Crystal; Symmetry; Functional; Interband imaginary permittivity ε″ at 3 eV; Interband imaginary permittivity ε″ at 5 eV
Pt₂Rh₆Ta; #12; r2SCAN; 21; 6.7